Computed values

1. α-quartz silicon(IV) oxide (P3₂21), defect pair of a fluorine interstitial defect and substitutional magnesium on the silicon site, charge -2, spin 1/2, about C1 symmetry, nucleus: O with 2 Si at 1.59 to 1.69 Å, 2.34 Å from the atom with the most spin: DD-PBE0 on HSE06 geometries ¹⁷O hyperfine coupling (Axx + Ayy + Azz)/3 -13.3 MHz, A_dip(¹⁷O) (A∥ = A_iso + 2A_dip) -7.92 MHz, electric quadrupole interaction constant eQV_zz/h of O-17 -4.88 MHz, net spin within the atom's Voronoi cell 0.038 electrons
2. monoclinic hafnium(IV) oxide, defect pair of the oxygen self-interstitial and substitutional silicon on the hafnium site, charge -1, spin 1/2, about C1 symmetry, nucleus: O with 1 Si at 1.63 Å and 1 Hf at 2.23 Å, part of the defect, 1.98 Å from the atom with the most spin: r2SCAN on HSE06 geometries (remark: this charge is never the stable one; in a test radical the isotropic part was over 25% off the all-electron value) ¹⁷O hyperfine coupling (Axx + Ayy + Azz)/3 -109 MHz, A_dip(¹⁷O) (A∥ = A_iso + 2A_dip) -77.4 MHz
3. theta-aluminum(III) oxide (C2/m), oxygen-site vacancy, charge +1, spin 1/2, on the O site with 3 Al at a mean 1.83 Å, about Cs symmetry, nucleus: O with 4 Al at 1.84 to 1.99 Å, 4.19 Å from the atom with the most spin: DD-PBE0 on HSE06 geometries (remark: this charge is never the stable one) ¹⁷O hyperfine coupling (Axx + Ayy + Azz)/3 -22.4 MHz, A_dip(¹⁷O) (A∥ = A_iso + 2A_dip) -3.29 MHz, electric quadrupole interaction constant eQV_zz/h of O-17 -1.80 MHz, net spin within the atom's Voronoi cell 0.025 electrons
4. wurtzite ZnO (P63mc), Pt on Zn's site, charge +2, spin 1, about C3v symmetry, nucleus: O with 1 Pt at 2.01 Å and 3 Zn at 2.02 to 2.07 Å, 2.01 Å from the atom with the most spin, mean of 3 alike: HSE06 hybrid DFT (remark: the ground state is unsure) ¹⁷O hyperfine coupling (Axx + Ayy + Azz)/3 -27.9 MHz, A_dip(¹⁷O) (A∥ = A_iso + 2A_dip) 11.7 MHz, electric quadrupole interaction constant eQV_zz/h of O-17 -5.84 MHz, nuclear quadrupole coupling asymmetry η 0.67, net spin within the atom's Voronoi cell 0.278 electrons, PAW-sphere s spin population of the atom 0.008 electrons
5. β-gallium sesquioxide, defect pair of a gallium-site vacancy and substitutional germanium on the gallium site, charge 0, spin 1, on the Ga site with 4 O at a mean 1.84 Å and the Ga site with 4 O at a mean 1.84 Å, about C2h symmetry, nucleus: O with 2 Ga at 1.98 Å, with the most spin, mean of 2 alike: DD-PBE0 on HSE06 geometries ¹⁷O hyperfine coupling (Axx + Ayy + Azz)/3 -24.0 MHz, A_dip(¹⁷O) (A∥ = A_iso + 2A_dip) -68.1 MHz, electric quadrupole interaction constant eQV_zz/h of O-17 -14.8 MHz, net spin within the atom's Voronoi cell 0.940 electrons
6. InGaZnO₄ (indium gallium zinc oxide) (P2/m), substitutional technetium on the gallium site, Ga and Zn ordered in rows, charge +2, spin 1, about Cs symmetry, nucleus: O with 1 Tc at 1.83 Å, 1 Ga at 2.01 Å and 1 Zn at 2.11 Å, 1.83 Å from the atom with the most spin, mean of 2 alike: PBEsol on HSE06 geometries ¹⁷O hyperfine coupling (Axx + Ayy + Azz)/3 -2.20 MHz, A_dip(¹⁷O) (A∥ = A_iso + 2A_dip) -9.96 MHz, electric quadrupole interaction constant eQV_zz/h of O-17 5.58 MHz, net spin within the atom's Voronoi cell 0.120 electrons
7. ordered Hf₀.₅Zr₀.₅O₂ (Pc), substitutional copper on the hafnium site, polar orthorhombic phase, Hf and Zr in alternate (001) planes, charge +2, spin 3/2, about C1 symmetry, nucleus: O with 1 Zr at 2.22 Å, 1 Hf at 2.25 Å and 1 O at 2.50 Å, with the most spin: DD-PBE0 on HSE06 geometries (remark: a lower, rearranged state exists) ¹⁷O hyperfine coupling (Axx + Ayy + Azz)/3 -15.4 MHz, A_dip(¹⁷O) (A∥ = A_iso + 2A_dip) -42.7 MHz, electric quadrupole interaction constant eQV_zz/h of O-17 -15.1 MHz, net spin within the atom's Voronoi cell 0.908 electrons
8. anatase titanium(IV) oxide (I4₁/amd), substitutional tin on the titanium site, charge +1, spin 1/2, about C2v symmetry, nucleus: O with 2 Ti at 2.13 Å and 1 Sn at 2.19 Å, with the most spin: PBEsol on HSE06 geometries ¹⁷O hyperfine coupling (Axx + Ayy + Azz)/3 -23.5 MHz, A_dip(¹⁷O) (A∥ = A_iso + 2A_dip) -91.3 MHz, electric quadrupole interaction constant eQV_zz/h of O-17 -7.96 MHz, net spin within the atom's Voronoi cell 0.630 electrons
9. baddeleyite (zirconium(IV) oxide), substitutional silicon on the zirconium site, charge +1, spin 1/2, about C1 symmetry, nucleus: O with 2 Zr at 2.08 to 2.12 Å and 1 O at 2.38 Å, with the most spin: DD-PBE0 on HSE06 geometries ¹⁷O hyperfine coupling (Axx + Ayy + Azz)/3 -40.4 MHz, A_dip(¹⁷O) (A∥ = A_iso + 2A_dip) -119 MHz, electric quadrupole interaction constant eQV_zz/h of O-17 -13.2 MHz, net spin within the atom's Voronoi cell 0.793 electrons
10. sinoite (disilicon dinitride oxide), silicon-site vacancy, charge +1, spin 1/2, about C1 symmetry, nucleus: O with 1 Si at 1.64 Å, with the most spin: PBEsol on HSE06 geometries (remark: the state is in doubt) ¹⁷O hyperfine coupling (Axx + Ayy + Azz)/3 -17.1 MHz, A_dip(¹⁷O) (A∥ = A_iso + 2A_dip) -93.3 MHz, electric quadrupole interaction constant eQV_zz/h of O-17 -9.72 MHz, net spin within the atom's Voronoi cell 0.634 electrons